gas-phase dissociation GeCl2(NEt2) → GeCl(NEt2) + Cl | B2GP-PLYP-D3(BJ)//ωB97X-D3(BJ) (remark: not checked against measurements) | bond dissociation energy at 0 K: 1.95 eV
vapor-phase elimination of atomic I from SnBrI3 to give SnBrI2 | B2GP-PLYP-D3(BJ)//ωB97X-D3(BJ) (remark: not checked against measurements) | bond dissociation energy at 0 K: 2.32 eV
the gas-phase dissociation InMe3(py) → InMe2(py) + CH3, py: pyridine | ωB97M-V//ωB97X-D3(BJ) (remark: not checked against measurements) | bond dissociation energy at 0 K: 2.86 eV
gas-phase dissociation Al(vinyl)2 → Al(vinyl) + C2H3 | B2GP-PLYP-D3(BJ)//ωB97X-D3(BJ) (remark: not checked against measurements) | bond dissociation energy at 0 K: 2.29 eV